First-principles data

Cu2Mg(PO4)2 in P1 by r2SCAN+U → average volume of copper atoms by Bader partitioning 10.5 Å3, average volume of magnesium atoms by Bader partitioning 5.0 Å3, average volume of phosphorus atoms by Bader partitioning 2.7 Å3, average volume of oxygen atoms by Bader partitioning 13.8 Å3
Ba2Rh5Sb4 in Fmmm by r2SCAN meta-GGA → optical dielectric constant (real part, 633 nm) 1.2, ε″(633 nm) 14
zinc telluride in Pmmn by HSE06 hybrid DFT → computed band gap 2.17 eV; vs experiment: ZnTe (cubic, F-43m): band gap = 2.26 eV (300 K)
Mg3Rh2Sn2 in R-3m by r2SCAN meta-GGA → Im ε_inter at ħω = 3 eV 9.6, Im ε_inter at ħω = 5 eV 8.9
Rb3ThCl7 in Cm by r2SCAN+rVV10 shifted to the HSE06 gap → direct-transition absorption onset at α = 1 × 10⁴ cm⁻¹ 5.88 eV, computed E_onset − Eg 0.09 eV, direct-transition absorption onset at α = 10 × 10⁴ cm⁻¹ 6.39 eV, optical absorption coefficient for vertical transitions at a wavelength of 589 nm 0.00 per μm, ideal solar cell efficiency η (thickness L = 0.5 μm, direct absorption) 0.0 %
Sr4Rh2TiO9 in P321 by r2SCAN meta-GGA → average volume of strontium atoms by Bader partitioning 16.2 Å3, average volume of rhodium atoms by Bader partitioning 11.6 Å3, average volume of titanium atoms by Bader partitioning 7.7 Å3, average volume of oxygen atoms by Bader partitioning 13.2 Å3
AuBi2 in P-3m1 by r2SCAN+rVV10 → ρλ along the worst axis 12.8 ×10⁻¹⁶ Ω m²
K2MnPo2 in Ibam by r2SCAN+rVV10 → a-axis electron effective mass 0.29 m_0, conduction-band effective mass along c 0.31 m_0, electron effective mass along the b axis 0.31 m_0
ScW2Mo8 in C2/m by r2SCAN meta-GGA → ρλ along the worst axis 13.6 ×10⁻¹⁶ Ω m²
Zr5NbFe4 in P4/mmm by r2SCAN meta-GGA → average volume of zirconium atoms by Bader partitioning 15.0 Å3, average volume of niobium atoms by Bader partitioning 23.3 Å3, average volume of iron atoms by Bader partitioning 18.2 Å3
CoIr2 in Immm by r2SCAN meta-GGA → d ln μ/d ln V of the magnetic moment μ 2.14, bulk modulus B 297 GPa
inverse perovskite Ti3InN by r2SCAN meta-GGA → elastic tensor component C11 251 GPa, elastic tensor component C12 106 GPa, elastic tensor component C44 66.0 GPa
buergerite tourmaline NaFe3Al6Si6O21(BO3)3F by r2SCAN+U → spontaneous magnetization 0.11 T
ZnSb4(NH3)6S7 in P-1, 121Sb Mössbauer spectrum by r2SCAN+rVV10 → average Mössbauer isomer shift (IS) referenced to InSb -4.17 mm/s
K4ScPu3Te8 in R-3m by r2SCAN+rVV10 → effective mass of holes in the a–b plane 37 m_0
In2Se5 in Cc by r2SCAN+rVV10 → electron effective mass along the b axis 0.22 m_0, effective electron mass at 12° to the [10−1] direction 0.41 m_0, effective electron mass at 30° to the a* axis 0.61 m_0
Mn2TaAl in P4/mmm by r2SCAN meta-GGA → spontaneous magnetization 0.83 T, spin polarization at the Fermi level 43 %
ScHf5N4 in C2/m by r2SCAN meta-GGA → elastic tensor component C11 387 GPa, elastic tensor component C12 122 GPa, elastic tensor component C13 146 GPa, elastic tensor component C22 398 GPa, elastic tensor component C23 85.0 GPa, elastic tensor component C33 342 GPa
Tm3Ir3Ga8 in Immm by r2SCAN meta-GGA → reflectance at a wavelength of 450 nm 48 %, reflectance at a wavelength of 550 nm 51 %, reflectance at a wavelength of 633 nm 49 %, reflectance at a wavelength of 650 nm 48 %
LaMoRuP2 in I-4m2 by r2SCAN meta-GGA → Im ε_inter at ħω = 3 eV 11, Im ε_inter at ħω = 5 eV 10
RuPdCuGe in F-43m by r2SCAN meta-GGA → volume 13.3 Å^3/atom
Rb2LiCaBr5 in Cmc21 by r2SCAN+SOC → r2SCAN Eg w/ SOC 4.87 eV
Ni3Ti3Te2O16 in Cm by r2SCAN+U → E_form -1.84 eV/atom
Cs3RbCr2Br9 in P-3m1 by r2SCAN+U+rVV10 → electron effective mass in the ab plane 0.92 m_0, conduction-band effective mass along c 1.5 m_0